compound, system, method, remark, relative energy ΔE referenced to 0.5 perovskite SrTiO3 and 0.5 perovskite CaZrO3 [meV per formula unit]
Ca/Zr co-doped SrTiO3 perovskite (4 Ca replacing Sr and 4 Zr replacing Ti per 8 f.u.), "single quasi-random supercell, zero stress", LDA, not checked against measurements; the perovskite cell's tilts and polarity may come from its cation order, 157.6